DFT results

Formula  System  Theory  Remark  Lower limit of log10 of the uptake rate on Ru(0001) over that on bare Al2O3 (150 °C)  Lower limit of log10 of the uptake rate on Ru(0001) over that on bare Al2O3 (250 °C)  Lower limit of log10 of the uptake rate on Ru(0001) over that on bare Al2O3 (350 °C)  Upper limit of log10 of the uptake rate on Ru(0001) over that on bare Al2O3 (150 °C)  Upper limit of log10 of the uptake rate on Ru(0001) over that on bare Al2O3 (250 °C)  Upper limit of log10 of the uptake rate on Ru(0001) over that on bare Al2O3 (350 °C)
bare Ru(0001) versus bare amorphous Al2O3  initial uptake of tricarbonyl(trimethylenemethane)ruthenium with no inhibitor, precursor at 10 Pa  transition-state theory on rev-vdW-DF2//r2SCAN+rVV10 (no better than guessing on published processes)  this method missed its lab check on sticking probabilities; first steps on ideal surfaces, not a film's selectivity; one patch of a glass that a learned potential made; the limits are for a further step that takes 1 s or no time; this approach missed its lab check on selectivity; uptake on Ru(0001) may be too high  0.7  1.6  2.2  6.7  6.1  5.7